When a substitutional N impurity at the Se site (next to 3 W) in trigonal TaWSe2Te2 [P3m1] (12.5% N doping, +2% biaxial strain in the (0001) plane) is calculated with optB88-vdW, the DOS near E_F (about ±0.4 eV) is 0.446 states/eV per atom.